Compound & System & Method & Remark & Gibbs free energy of association of the separated reactants into the reactant complex at 25 °C [kJ mol⁻¹] & ΔG_TS1 relative to the sum of the isolated reactants (Si–O bond making, T = 25 °C) [kJ mol⁻¹] & G_rel of the 1st intermediate (adduct, T = 25 °C, referenced to separated reactants) [kJ mol⁻¹] & Gibbs free energy change from the isolated reactants to the second transition state (hydrogen transfer) at 25 °C [kJ mol⁻¹] & Second-intermediate free energy referenced to the free reactants (adduct, 25 °C) [kJ mol⁻¹] & Gibbs energy ΔG at 25 °C of transition state 3 (silicon–oxygen bond cleavage accompanied by hydrogen transfer) referenced to infinitely separated reactants [kJ mol⁻¹] \\
\hline
aqueous cleavage of the Si-O bond of Si(OPO(OH)2)(OSiH3)2-OSiH3 (a cluster model of SiO2) by acid hydrolysis with H3O⁺ & associative pathway, 3 additional explicit waters, etchant concentration 1 mol/L & LC-ωPBE-D3(BJ)/SMD//B3LYP-D4 & this method missed its lab check; probably too high, as the hydronium must stay beside the bond & 4.2 & 62.9 & 51.4 & 65.4 & 65.3 & 67.3 \\